Simulation summary

We ran HSE06+D3(BJ) on ordered As2Te1.5S1.5 [Cm] (remark: doubtful: it includes the strain energy of another functional's geometry) and found that its formation energy is -0.04 eV/atom. We ran DFT (PBEsol) on PdCo2PtGe2 [Amm2] (at 4.5 GPa) and found that its mean atomic volume is 13.1 Å3/atom. We ran HSE06 hybrid DFT on CrAs2 [Pa-3] (remark: doubtful: it includes the strain energy of another functional's geometry) and found that its formation energy is -0.06 eV/atom. When Ba4SbO6 [R-3c] is calculated with DFT (PBEsol), the softest optical mode frequency at q = 0 (negative if unstable) is -434.3 cm⁻¹. We ran PET-OMat-S (machine-learned potential) on Pt6Ni5Si [Cmmm] and found that its formation energy is -0.22 eV/atom. We ran DFT (PBEsol) on CoAg6Al [P4/mmm] ((001) in-plane biaxial strain of +2.25%) and found that its near-Fermi-level density of states (DOS, window half-width ≈ 0.4 eV) is 0.614 states/eV per atom, its largest local spin magnetic moment μ_spin is 1.669 Bohr magnetons, its energy difference ΔE with respect to the unstrained lattice is 4.928 meV atom⁻¹ and its average of the two in-plane principal stresses (tension taken as positive) is 2.004 GPa. We ran mTASK on InSnO3 [P-31m] and found that its mh* (harmonic average over directions) is 0.774 m₀. When CsKOsO4 [I-4] is calculated with HSE06 hybrid DFT, the calculated Eg (direct) is 2.669 eV. We ran MS2 on La2Pt3Hg3 [Amm2] and found that its near-Fermi-level density of states (DOS, window half-width ≈ 0.2 eV) is 0.519 states/eV per atom. We ran HSE06 hybrid DFT on La3LuSc2O9 [P3m1] ((0001) in-plane biaxial strain of -2%) and found that its calculated Eg is 4.55 eV. When C14H14N4O6 [P-1] is calculated with HSE06+D3(BJ), the calculated Eg is 3.52 eV. When BaAuBiSe3 [P21/m] is calculated with DFT (PBEsol), the formation energy is -0.82 eV/atom. When Co2Ni3Al3 [Amm2] (10 GPa) is calculated with DFT (PBEsol), the a is 3.675 angstrom, the lattice parameter b is 7.270 angstrom, the lattice parameter c is 6.410 angstrom, the ρ is 7.270 g/cm^3, the mean NN distance is 2.380 angstrom and the shortest Ni nearest-neighbour distance is 2.343 angstrom. When FeCo4Mn [P6/mmm] is calculated with DFT (PBEsol), the magnetization M is 1.87 μ_B/atom. When Pb5CdSe3S3 [P4/mmm] is calculated with PET-MAD-S 1.6 (machine-learned potential), the elastic tensor component C44 is 12.36 GPa, the VRH Poisson's ratio is 0.300, the polycrystalline P-wave velocity is 3.318 km/s, the isotropic aggregate VS is 1.773 km/s and the elastic-constant Debye temperature TD is 196.1 K. We ran AM05 on AuBSe2 [I-42d] and found that its calculated Eg (direct) is 0.633 eV. We ran r2SCAN meta-GGA on K2SrPbSi2O7 [P3] and found that its ρ is 4.126 g/cm^3, its mean NN distance is 1.892 angstrom, its a is 5.673 angstrom, its lattice parameter c is 7.814 angstrom and its mean Si-site bond distance (CN = 4) is 1.640 angstrom. When BaCaMn8As4 [P2/m] is calculated with HSE12, the near-Fermi-level density of states (DOS, window half-width ≈ 0.4 eV) is 0.194 states/eV per atom, the spin polarization near EF is -29.46 % and the largest local spin magnetic moment μ_spin is 4.282 Bohr magnetons. When SnCu2SeS2 [C2/m] is calculated with PET-OMat-S (machine-learned potential) (remark: doubtful: it relaxed to a cell whose proportions differ from the given one's by over 8%), the formation energy is -0.15 eV/atom. We ran r2SCAN meta-GGA on PtCu5 [P4/mmm] and found that its mean atomic volume is 12.2 Å3/atom. We ran r2SCAN meta-GGA on AuCuIn2Sn4 [P3m1] and found that its formation energy is 0.03 eV/atom. When EuOF [R-3m] is calculated with DFT (PBEsol), the mean atomic volume is 13.8 Å3/atom. We ran rVV10 on ordered Hf0.5Ti0.5Se2 [C2/c] (remark: doubtful: the gap is so narrow that the bands may be crossed or inverted) and found that its calculated Eg is 0.09 eV. We ran HSE06+D3(BJ) on ethylene glycol (C2H6O2) and found that its calculated Eg (direct) is 7.485 eV and its mh* (harmonic average over directions) is 5.384 m₀.